crystal & case & theory & remark & result \\
\hline
Ruddlesden-Popper Sr3Ti2O7 with 1 Ba for Sr in 2 formula units & stress-free, space group Cmmm & DD-PBE0 on r2SCAN+rVV10 geometries & not checked against measurements & calculated band gap Eg 3.55 eV \\
Ca-Ta co-doped wurtzite GaN with 16.7% Ca and 8.33% Ta on the cation sites & zero stress, one Ga36Ca8Ta4N48 special quasirandom structure (SQS) & DFT-LDA & the same calculation in HSE06 missed its lab check & calculated band gap Eg (counting any defect levels) 1.43 eV \\
wz-AlN:Sc (25 at.% of cations) with Sc in unbroken [0001] columns & no applied stress or strain, modeled with an Al36Sc12N48 cell & DFT-LDA & the same calculation in HSE06 missed its lab check & calculated band gap Eg (counting any defect levels) 3.36 eV \\
wurtzite GaN doped with 50% Y on the cation sites & zero stress, one Ga24Y24N48 special quasirandom structure (SQS) & HSE06 on r2SCAN+rVV10 geometries & this method missed its lab check & calculated band gap Eg (counting any defect levels) 2.94 eV \\
wurtzite Al0.83Sc0.17N doped with 16.7% Ga on the cation sites & zero stress, one Al32Sc8Ga8N48 special quasirandom structure (SQS) & HSE06 on r2SCAN+rVV10 geometries & this method missed its lab check & calculated band gap Eg (counting any defect levels) 4.92 eV \\
RP-structured Ca3Hf2O7 & (001) film at -2% biaxial strain, space group Cmc21 & HSE06 on r2SCAN+rVV10 geometries & not checked against measurements & calculated band gap Eg 6.22 eV \\
7-layer stack of H-MoTe2 in AbA BcB CaC AbA BcB CaC AbA stacking & registry given bottom first, anions in caps & rev-vdW-DF2 with spin-orbit coupling & not checked against measurements & calculated band gap Eg 0.54 eV \\
polar orthorhombic (Pca21) Hf0.5Zr0.5O2 with In on 12.5% of the cation sites and Ta on 12.5% of the cation sites & stress-free, single Hf12Zr12In4Ta4O64 special quasirandom structure, collective polarization reversal through the Pbcm intermediate with oxygen crossing the cation planes & HSE06 on r2SCAN+rVV10 geometries & - & calculated band gap Eg (at the transition state) 5.10 eV \\
perovskite CaHfO3 & (001) film at -1% biaxial strain, space group P21/m & GGA-PBEsol & not checked against measurements & calculated band gap Eg 4.44 eV \\
perovskite-phase SrTiO3 with 1 magnesium and 2 niobium co-substituted for titanium in every 4 formula units & energetically preferred among sampled configurations, mechanically free, P1 structure & HSE06 on r2SCAN+rVV10 geometries & not checked against measurements & calculated band gap Eg 3.31 eV \\
wurtzite ZnO doped with 4.17% Cd on the cation sites & fully relaxed, one Zn46Cd2O48 SQS, uniform switching through the layered hexagonal (P6_3/mmc) structure & HSE06 on r2SCAN+rVV10 geometries & - & calculated band gap Eg (at the transition state) 2.63 eV \\
wurtzite AlN with Zn on 8.33% of the cation sites and Zr on 8.33% of the cation sites & (0001) film at +3% biaxial strain, one quasi-random Al40Zn4Zr4N48 cell & HSE06 on r2SCAN+rVV10 geometries & this method missed its lab check & calculated band gap Eg (counting any defect levels) 3.43 eV \\